tetragonal Cd4TeSeS2 in I-42m, S(Te) center, in the growth that favours it most
functional: r2SCAN+rVV10 with HSE06 band edges
formation energy at the VBM for charge state +2: 0.88 eV
formation energy at the VBM for charge state 0: -0.10 eV

hexagonal GdZnIn(0001) slab in P6_3/mmc, top layer Gd, then ZnIn
functional: r2SCAN
work function: 2.9 eV